First-principles data

Formula; Space group; Method; Theoretical smallest valence-to-conduction band gap at the same k-point [eV]
tetragonal F2Sn; P4/nmm; HSE06 hybrid DFT; 4.072
monoclinic C2H3AuClN; P2_1/m; r²SCAN+rVV10; 3.776